DFT results

Calculations on the (101) surface of Cu2InO4 (I41/a) (ending in O over O and 3 Cu, from the bulk band edges) with r²SCAN yield an electron affinity of 6.4 eV. With r2SCAN+rVV10, we obtain for the GdNaSe2(10-11) surface (R-3m, no. 166) (terminated by half a layer of Na, with Se beneath, from the bulk band edges) an electron affinity of 3.0 eV. With r²SCAN, we obtain for the PtMgBa3O6(10-11) surface (R-3c, no. 167) (O-terminated, with BaMg beneath, from the bulk band edges) an electron affinity of 0.6 eV. With r²SCAN, we obtain for the SnRhCuS4(110) surface (Imma, no. 74) (terminated by half a layer of Cu, with S beneath, from the bulk band edges) an electron affinity of 4.7 eV. Calculations on the Fe2Sr3O5(001) surface (Immm, no. 71) (O-terminated, with Sr beneath, from the bulk band edges) with r2SCAN+U yield an electron affinity of 1.5 eV. With r²SCAN, we obtain for the V3LaO9(001) surface (P2_1/m, no. 11) (terminated by 2 O, with VO beneath, from the bulk band edges) an electron affinity of 5.0 eV. With r²SCAN, we obtain for the B-V2O5(100) surface (O-terminated, with V beneath, from the bulk band edges) an electron affinity of 7.4 eV. Experimentally, V2O5 (Pmmn) has an electron affinity of 6.46 eV. With HSE, we obtain for the tetragonal WCaO4(112) surface (O-terminated, with O beneath, from the bulk band edges) an electron affinity of 3.0 eV.